gaseous VCl3(NHtBu)⁻, triplet, anion of: (tert-butylamido)trichlorovanadium
functional: ωB97X-D3(BJ)
shortest central atom–ligand distance d(V–Cl): 2.278 angstrom
longest centre–ligand distance r_max(V–Cl): 2.289 angstrom
V–N distance: 1.857 angstrom
smallest Cl–V–Cl bond angle: 108 deg
largest angle subtended at V by two Cl atoms: 113 deg
smallest Cl–V–N valence angle: 99 deg